{"compound": "RuSi (ruthenium monosilicide)", "space_group": "Pm-3m, no. 221", "system": "(110)[001] shear test under a steady hydrostatic tensile preload of 2 GPa, otherwise free to deform, stress and strain zeroed after preloading", "method": "r2SCAN", "remark": "past the first instability in r2SCAN", "strain perpendicular to the slip plane at a shear strain of 35% [%]": 9.9}